Calculated properties

α-sodium ferrite (R-3m)
functional: PET-OMat-S (machine-learned potential)
remark: not the ground state
ΔE relative to P41212: -55.74 meV/atom